When O-site vacancy in amorphous quaternary In–Ga–Zn–O, In:Ga:Zn = 1:3:2 (N = 168 atoms, sample 7) is calculated with HISS + transition-state theory with r2SCAN prefactors (remark: a learned potential made the glass; not checked against measurements), the activation energy for defect diffusion (charge +2, 100–400 °C) is 1.46 eV and the log10 of the pre-exponential factor of the diffusion coefficient in cm²/s, q = +2, from 100 to 400 °C is -1.1.

When interstitial H in amorphous In-Ga oxide (In:Ga = 1:1) (180-atom sample no. 3) is calculated with DD-PBE0 + transition-state theory with r2SCAN prefactors (remark: a learned potential made the glass; the activation energy is too high, to judge by measurements), the activation energy for defect diffusion (charge +1, 100–400 °C) is 1.44 eV and the log10 of the pre-exponential factor of the diffusion coefficient in cm²/s, q = +1, from 100 to 400 °C is -0.6.

When vacant O site in low-density amorphous InGaZnO4 (mass density 5.24 g/cm³) (N = 168 atoms, sample 5) is calculated with DD-PBE0 + transition-state theory with r2SCAN prefactors (remark: a learned potential made the glass; not checked against measurements; corrected for the glass's own relaxation), the activation energy for defect diffusion (charge +2, 100–400 °C) is 2.18 eV and the log10 of the pre-exponential factor of the diffusion coefficient in cm²/s, q = +2, from 100 to 400 °C is 0.3.

When interstitial H in amorphous In-Ga-Zn-O with an In:Ga:Zn atomic ratio of 5:1:3 (N = 168 atoms, sample 3) is calculated with HSE06 (relaxed in HSE06) + transition-state theory with r2SCAN prefactors (remark: a learned potential made the glass; the activation energy is too high, to judge by measurements), the activation energy for defect diffusion (charge +1, 100–400 °C) is 1.21 eV and the log10 of the pre-exponential factor of the diffusion coefficient in cm²/s, q = +1, from 100 to 400 °C is -2.0.

We ran HSE06 + transition-state theory with r2SCAN prefactors on interstitial H in amorphous In-Zn-O with an In/Zn atomic ratio of 5/1 (N = 174 atoms, sample 1) (remark: a learned potential made the glass; the activation energy is too high, to judge by measurements) and found that its activation energy for defect diffusion (charge +1, 100–400 °C) is 1.09 eV and its log10 of the pre-exponential factor of the diffusion coefficient in cm²/s, q = +1, from 100 to 400 °C is -2.4.

When interstitial H in amorphous In-Ga-O with an In/Ga atomic ratio of 2/1 (N = 180 atoms, sample 6) is calculated with HISS + transition-state theory with r2SCAN prefactors (remark: a learned potential made the glass; the activation energy is too high, to judge by measurements), the activation energy for defect diffusion (charge +1, 100–400 °C) is 1.52 eV and the log10 of the pre-exponential factor of the diffusion coefficient in cm²/s, q = +1, from 100 to 400 °C is -1.1.

We ran HISS + transition-state theory with r2SCAN prefactors on interstitial H in amorphous In-Zn-O with an In/Zn atomic ratio of 2/1 (mean across samples) (remark: a learned potential made the glass; the activation energy is too high, to judge by measurements) and found that its activation energy for defect diffusion (charge +1, 100–400 °C) is 1.39 eV.

When O-site vacancy in amorphous quaternary In–Ga–Zn–O, In:Ga:Zn = 1:3:6 (N = 154 atoms, sample 3) is calculated with r2SCAN + transition-state theory (remark: a learned potential made the glass; not checked against measurements), the activation energy for defect diffusion (charge +2, 100–400 °C) is 1.50 eV and the log10 of the pre-exponential factor of the diffusion coefficient in cm²/s, q = +2, from 100 to 400 °C is -0.8.

When interstitial H in amorphous Ga-Zn-O with an Ga/Zn atomic ratio of 1/1 (N = 162 atoms, sample 4) is calculated with HISS + transition-state theory with r2SCAN prefactors (remark: a learned potential made the glass; the activation energy is too high, to judge by measurements; the highest saddle's energy is only estimated), the activation energy for defect diffusion (charge +1, 100–400 °C) is 1.57 eV and the log10 of the pre-exponential factor of the diffusion coefficient in cm²/s, q = +1, from 100 to 400 °C is -0.9.

We ran r2SCAN + transition-state theory on O-site vacancy in amorphous quaternary In–Ga–Zn–O, In:Ga:Zn = 2:1:2 (N = 161 atoms, sample 7) (remark: a learned potential made the glass; not checked against measurements) and found that its activation energy for defect diffusion (charge +2, 100–400 °C) is 1.38 eV and its log10 of the pre-exponential factor of the diffusion coefficient in cm²/s, q = +2, from 100 to 400 °C is -0.8.

When interstitial H in amorphous In-Ga-Zn-O with an In:Ga:Zn atomic ratio of 3:1:2 (N = 168 atoms, sample 3) is calculated with HISS + transition-state theory with r2SCAN prefactors (remark: a learned potential made the glass; the activation energy is too high, to judge by measurements; corrected for the glass's own relaxation), the activation energy for defect diffusion (charge +1, 100–400 °C) is 1.43 eV and the log10 of the pre-exponential factor of the diffusion coefficient in cm²/s, q = +1, from 100 to 400 °C is -1.3.

We ran HSE06 (relaxed in HSE06) + transition-state theory with r2SCAN prefactors on oxygen vacancy (V_O) in amorphous indium gallium oxide with In:Ga = 1:5 (N = 180 atoms, sample 1) (remark: a learned potential made the glass; not checked against measurements) and found that its activation energy for defect diffusion (charge +2, 100–400 °C) is 1.59 eV and its log10 of the pre-exponential factor of the diffusion coefficient in cm²/s, q = +2, from 100 to 400 °C is -1.8.

When interstitial hydrogen in amorphous Ga2O3 (N = 180 atoms, sample 3) is calculated with HSE06 (relaxed in HSE06) + transition-state theory with r2SCAN prefactors (remark: a learned potential made the glass; the activation energy is too high, to judge by measurements), the activation energy for defect diffusion (charge +1, 100–400 °C) is 1.24 eV and the log10 of the pre-exponential factor of the diffusion coefficient in cm²/s, q = +1, from 100 to 400 °C is -1.3.

When O-site vacancy in amorphous quaternary In–Ga–Zn–O, In:Ga:Zn = 2:1:1 (N = 171 atoms, sample 4) is calculated with DD-PBE0 + transition-state theory with r2SCAN prefactors (remark: a learned potential made the glass; not checked against measurements; the highest saddle's energy is only estimated; corrected for the glass's own relaxation), the activation energy for defect diffusion (charge +2, 100–400 °C) is 1.07 eV and the log10 of the pre-exponential factor of the diffusion coefficient in cm²/s, q = +2, from 100 to 400 °C is -1.9.

We ran HSE06 + transition-state theory with r2SCAN prefactors on interstitial H in amorphous In-Ga-Zn oxide (In:Ga:Zn = 10:1:1) (mean over samples) (remark: a learned potential made the glass; the activation energy is too high, to judge by measurements) and found that its activation energy for defect diffusion (charge +1, 100–400 °C) is 1.43 eV.

We ran HSE06 (relaxed in HSE06) + transition-state theory with r2SCAN prefactors on interstitial H in amorphous In-Ga-O with an In/Ga atomic ratio of 1/2 (N = 180 atoms, sample 4) (remark: a learned potential made the glass; the activation energy is too high, to judge by measurements) and found that its activation energy for defect diffusion (charge +1, 100–400 °C) is 1.49 eV and its log10 of the pre-exponential factor of the diffusion coefficient in cm²/s, q = +1, from 100 to 400 °C is -1.8.

When interstitial H in amorphous In-Ga-Zn-O with an In:Ga:Zn atomic ratio of 4:1:1 (N = 174 atoms, sample 4) is calculated with DD-PBE0 + transition-state theory with r2SCAN prefactors (remark: a learned potential made the glass; the activation energy is too high, to judge by measurements), the activation energy for defect diffusion (charge +1, 100–400 °C) is 1.40 eV and the log10 of the pre-exponential factor of the diffusion coefficient in cm²/s, q = +1, from 100 to 400 °C is -0.8.

When interstitial H in amorphous In-Ga-Zn oxide (In:Ga:Zn = 5:1:6) (162-atom sample no. 6) is calculated with HSE06 (relaxed in HSE06) + transition-state theory with r2SCAN prefactors (remark: a learned potential made the glass; the activation energy is too high, to judge by measurements), the activation energy for defect diffusion (charge +1, 100–400 °C) is 1.09 eV and the log10 of the pre-exponential factor of the diffusion coefficient in cm²/s, q = +1, from 100 to 400 °C is -1.0.

When interstitial H in amorphous Ga-Zn-O with an Ga/Zn atomic ratio of 5/1 (N = 174 atoms, sample 1) is calculated with DD-PBE0 + transition-state theory with r2SCAN prefactors (remark: a learned potential made the glass; the activation energy is too high, to judge by measurements), the activation energy for defect diffusion (charge +1, 100–400 °C) is 1.41 eV and the log10 of the pre-exponential factor of the diffusion coefficient in cm²/s, q = +1, from 100 to 400 °C is -1.4.

When oxygen vacancy (V_O) in amorphous indium zinc oxide with In:Zn = 1:1 (N = 162 atoms, sample 7) is calculated with HISS + transition-state theory with r2SCAN prefactors (remark: a learned potential made the glass; not checked against measurements; corrected for the glass's own relaxation), the activation energy for defect diffusion (charge +2, 100–400 °C) is 1.51 eV and the log10 of the pre-exponential factor of the diffusion coefficient in cm²/s, q = +2, from 100 to 400 °C is -1.8.

We ran HSE06 (relaxed in HSE06) + transition-state theory with r2SCAN prefactors on interstitial H in amorphous In-Zn-O with an In/Zn atomic ratio of 1/5 (mean across samples) (remark: a learned potential made the glass; the activation energy is too high, to judge by measurements) and found that its activation energy for defect diffusion (charge +1, 100–400 °C) is 1.13 eV.

When interstitial H in amorphous In-Ga-Zn-O with an In:Ga:Zn atomic ratio of 2:1:3 (mean across samples) is calculated with DD-PBE0 + transition-state theory with r2SCAN prefactors (remark: a learned potential made the glass; the activation energy is too high, to judge by measurements), the activation energy for defect diffusion (charge +1, 100–400 °C) is 1.31 eV.

When O-site vacancy in amorphous quaternary In–Ga–Zn–O, In:Ga:Zn = 1:1:2 (N = 162 atoms, sample 6) is calculated with HSE06 + transition-state theory with r2SCAN prefactors (remark: a learned potential made the glass; not checked against measurements), the activation energy for defect diffusion (charge +2, 100–400 °C) is 1.06 eV and the log10 of the pre-exponential factor of the diffusion coefficient in cm²/s, q = +2, from 100 to 400 °C is -1.6.

When an O vacancy in amorphous In-Zn oxide (In:Zn = 1:2) (156-atom sample no. 1) is calculated with HSE06 (relaxed in HSE06) + transition-state theory with r2SCAN prefactors (remark: a learned potential made the glass; not checked against measurements; the highest saddle's energy is only estimated), the activation energy for defect diffusion (charge +2, 100–400 °C) is 1.37 eV and the log10 of the pre-exponential factor of the diffusion coefficient in cm²/s, q = +2, from 100 to 400 °C is -1.5.

We ran r2SCAN + transition-state theory on O-site vacancy in amorphous quaternary In–Ga–Zn–O, In:Ga:Zn = 2:3:1 (N = 174 atoms, sample 5) (remark: a learned potential made the glass; not checked against measurements) and found that its activation energy for defect diffusion (charge +2, 100–400 °C) is 1.32 eV and its log10 of the pre-exponential factor of the diffusion coefficient in cm²/s, q = +2, from 100 to 400 °C is -2.1.

When interstitial H in amorphous In-Zn-O with an In/Zn atomic ratio of 1/3 (mean across samples) is calculated with HSE06 (relaxed in HSE06) + transition-state theory with r2SCAN prefactors (remark: a learned potential made the glass; the activation energy is too high, to judge by measurements), the activation energy for defect diffusion (charge +1, 100–400 °C) is 1.33 eV.

We ran HSE06 (relaxed in HSE06) + transition-state theory with r2SCAN prefactors on O-site vacancy in amorphous quaternary In–Ga–Zn–O, In:Ga:Zn = 1:2:1 (N = 171 atoms, sample 6) (remark: a learned potential made the glass; not checked against measurements) and found that its activation energy for defect diffusion (charge +2, 100–400 °C) is 1.32 eV and its log10 of the pre-exponential factor of the diffusion coefficient in cm²/s, q = +2, from 100 to 400 °C is -1.4.

When O-site vacancy in amorphous quaternary In–Ga–Zn–O, In:Ga:Zn = 3:1:1 (N = 168 atoms, sample 4) is calculated with HISS + transition-state theory with r2SCAN prefactors (remark: a learned potential made the glass; not checked against measurements; the highest saddle's energy is only estimated), the activation energy for defect diffusion (charge +2, 100–400 °C) is 1.18 eV and the log10 of the pre-exponential factor of the diffusion coefficient in cm²/s, q = +2, from 100 to 400 °C is -1.4.

We ran DD-PBE0 + transition-state theory with r2SCAN prefactors on oxygen vacancy (V_O) in amorphous gallium zinc oxide with Ga:Zn = 1:5 (N = 150 atoms, sample 2) (remark: a learned potential made the glass; not checked against measurements) and found that its activation energy for defect diffusion (charge +2, 100–400 °C) is 1.78 eV and its log10 of the pre-exponential factor of the diffusion coefficient in cm²/s, q = +2, from 100 to 400 °C is -0.9.

When oxygen vacancy (V_O) in amorphous indium gallium oxide with In:Ga = 3:1 (N = 180 atoms, sample 5) is calculated with r2SCAN + transition-state theory (remark: a learned potential made the glass; not checked against measurements; corrected for the glass's own relaxation), the activation energy for defect diffusion (charge +2, 100–400 °C) is 1.36 eV and the log10 of the pre-exponential factor of the diffusion coefficient in cm²/s, q = +2, from 100 to 400 °C is -1.5.